Simulation summary

germanium (Ge), silver substitutional, at the measured lattice, charge -2, spin 1/2, about Cs symmetry, nucleus: Ge with 4 Ge at 2.44 to 2.46 Å, 2.44 Å from the atom with the most spin, mean of 2 alike by PBEsol on HSE06 geometries (remark: probably depends on the cell's size; sensitive to the k-mesh; the isotropic part lacks core polarization) => isotropic ⁷³Ge hyperfine constant -6.08 MHz, ⁷³Ge dipolar hyperfine constant T (A∥ = a_iso + 2T) -1.28 MHz
zinc-blende SiGe [F-43m], Ga on Si's site next to interstitial H, an ordered alloy, charge -1, spin 1/2, about Cs symmetry, nucleus: Ge with 4 Si at 2.39 to 2.40 Å, 5.8 Å from the atom with the most spin, mean of 2 alike by hybrid DFT (HSE06) (remark: this charge is never the stable one; probably depends on the cell's size; the isotropic part lacks core polarization) => isotropic ⁷³Ge hyperfine constant -17.7 MHz, ⁷³Ge dipolar hyperfine constant T (A∥ = a_iso + 2T) -0.25 MHz
aluminum nitride (AlN), complex of germanium incorporated on the aluminum sublattice and carbon incorporated on the nitrogen sublattice, charge +1, spin 1/2, about Cs symmetry, nucleus: Ge with 3 N at 1.88 to 1.89 Å and 1 C at 1.89 Å, part of the defect, 1.89 Å from the atom with the most spin by DD-PBE0 on HSE06 geometries (remark: the isotropic part lacks core polarization) => isotropic ⁷³Ge hyperfine constant 16.2 MHz, ⁷³Ge dipolar hyperfine constant T (A∥ = a_iso + 2T) 0.35 MHz
rutile germania, vanadium incorporated on the germanium sublattice, charge 0, spin 1/2, about D2h symmetry, nucleus: Ge with 6 O at 1.88 to 1.91 Å, 3.43 Å from the atom with the most spin, mean of 4 alike by hybrid DFT (HSE06) (remark: the isotropic part lacks core polarization) => isotropic ⁷³Ge hyperfine constant -5.07 MHz, ⁷³Ge dipolar hyperfine constant T (A∥ = a_iso + 2T) -0.25 MHz